Computed values

BaSrV4N8 in P-31m | DFT-HSE06 | calculated band gap Eg: 2.27 eV
WBeO4 in Pm-3n, no. 223 | DFT-r2SCAN | calculated band gap Eg: 5.11 eV
Y2O2Se in P-3m1, no. 164 | evGW0 | calculated band gap Eg: 4.06 eV
ZnRb2O2 in Ibam, no. 72 | DFT-HSE06 | calculated band gap Eg: 3.57 eV
HfSiS4 in C2/m, no. 12 | DFT-HSE06 | calculated band gap Eg: 2.26 eV
CdGaON in P-3m1 | DFT-HSE06 | calculated band gap Eg: 0.94 eV
AsP6 in P2, no. 3 | DFT-HSE06 | calculated band gap Eg: 2.02 eV
CsPrF4 in R-3m | DFT-HSE06 (remark: 4f levels left out) | calculated band gap Eg: 8.47 eV
vacancy-ordered double perovskite ZrRb2Cl6 in Fm-3m, no. 225 | DFT-HSE06 | calculated band gap Eg: 4.84 eV
ZrHf2O5Se in P21/c, no. 14 | r2SCAN+rVV10 | calculated band gap Eg: 1.99 eV
Rh2CuSe2S2 in F-43m, no. 216 | DFT-HSE06 | calculated band gap Eg: 0.00 eV
Nb3AgF18 in R-3, no. 148 | DFT-HSE06 | calculated band gap Eg: 2.92 eV
Cu11NiGe3Sb in P21/m, no. 11 | DFT-HSE06 | calculated band gap Eg: 0.00 eV
Mg2RhAgSb2 in I-42d | DFT-HSE06 | calculated band gap Eg: 0.00 eV
Ga2Sc2ZnO7 in P3m1, no. 156 | DFT-r2SCAN | calculated band gap Eg: 2.44 eV
La2OS2 in R-3m, no. 166 | r2SCAN+rVV10 | calculated band gap Eg: 2.75 eV